First-principles data

| crystal | case | theory | remark | energy of the transition state less that on the clean surface, both relative to the gas [eV] |
|---|---|---|---|---|
| the reaction Ru(Me-amd)2(CO)2* → Ru(Me-amd)2(CO)* + CO* on Ru(0001) precovered with 5.0 O per nm² | 1.59 nm² cell, Me-amd: N,N'-dimethylacetamidinate | optB88-vdW//rev-vdW-DF2 | the same calculation in rev-vdW-DF2 missed its lab check on clean surfaces' barriers; the clean surface was searched harder than the layer | 1.08 |
| N2H4* → 2 NH2* on Cp-precovered Rh(111) (1.9 Cp/nm²) | supercell area of 1.57 nm² | rev-vdW-DF2 | this method missed its lab check on clean surfaces' barriers; the clean surface's cell may differ in width | 0.38 |
| surface reaction CH3CH2OH(ad) → CH2CH2OH(ad) + H(ad) on ethylbenzene-modified Mo(110) (1.7 molecules nm⁻²) | 1.75 nm² cell, PhEt: ethylbenzene | optB88-vdW//rev-vdW-DF2 | the same calculation in rev-vdW-DF2 missed its lab check on clean surfaces' barriers; the search may have missed a lower arrangement of the layer; the clean surface's cell may differ in width | 0.22 |
| dissociation of adsorbed HCOOH into adsorbed HCOO and H on Ir(111) at an EtCp precoverage of 1.2 nm⁻² | supercell area of 1.61 nm² | optB88-vdW//rev-vdW-DF2 | the same calculation in rev-vdW-DF2 missed its lab check on clean surfaces' barriers; the clean surface's cell may differ in width | -0.14 |